[Ce(C3H2O4)3(H2O)2]³⁻(aq), distorted square antiprismatic, doublet, ligand bound by 6 carboxyl O; ligand, in any protonation state: malonate; ωB97M-V/SMD//B3LYP-D4 with no outer waters; min. WBI, Ce–O(ligand carboxyl) 0.27; max WBI(Ce–O_carboxyl) 0.43; lowest Ce–H2O bond order (Wiberg) 0.24; largest Ce–water Wiberg bond order 0.27